formula, space group, case, theory, remark, result
Pd5Te8, No. 164, -, r2SCAN+rVV10, -, formation energy -0.3 eV/atom
Zr8Ge2C7, P-3m1, (0001) surface, DFT (r2SCAN), -, work function 5.1 eV
orthorhombic CaTiO3, Pnma, "ion: O, by: vacancy, directions: 3", "HSE06 (on a learned potential's structures, which DFT didn't relax again where its forces were small, with any size correction from that potential's own relaxations, and in HSE06's lattice)", here with no correction for the supercell's size, "migration barrier for O by vacancies in all three directions, by HSE06 0.38 eV"
Zn9In(CN2)10, No. 1, -, DFT (r2SCAN), -, formation energy -0.1 eV/atom
La7Gd9Si8O40, P1, -, DFT (r2SCAN), -, formation energy -3.6 eV/atom
Sr2SF2, No. 164, -, G₀W₀@r2SCAN, -, calculated band gap by G0W0 5.50 eV
Hg11Te12, No. 25, -, r2SCAN+rVV10, -, formation energy -0.1 eV/atom
Ba4Ge3O10, No. 5, -, DFT (r2SCAN), -, mean surface energy of the equilibrium shape 0.59 J/m²; elongation of the equilibrium shape 1.1
(110) aluminium arsenate surface, No. 109, -, r2SCAN+rVV10, -, surface energy 1.4 J/m2
Y3Zr4O12F, R3, interstitial H, "r2SCAN, against HSE06's band edges", -, "defect's donor level, below the conduction-band bottom 2.00 eV; defect's acceptor level, above the valence-band top 3.89 eV; defect's deepest level, from the nearer band edge 2.00 eV; formation energy of interstitial H⁺ at the valence-band top, from H2 gas -1.99 eV"
(210) WIrAl surface, No. 216, -, DFT (r2SCAN), -, work function 4.5 eV
nickel dioxide, No. 141, -, r2SCAN+U, -, largest atomic moment 0.82 μB; magnetisation 0.00 T; size of the spin polarisation at Fermi level 100 %; lead of parallel spins over the best other order 57 meV per magnetic atom
ZrTiTe4, P2/m, -, r2SCAN+rVV10, -, shear modulus 20 GPa; Young's modulus 49 GPa
La3AcTi4O14, No. 166, -, r2SCAN+U, -, bulk modulus 186 GPa
Ba2PdTiO6, Fm-3m, (211) surface, r2SCAN+rVV10, -, surface energy 1.5 J/m2
Co3Ni, No. 129, -, DFT (r2SCAN), -, net magnetic moment 1.6 μB/atom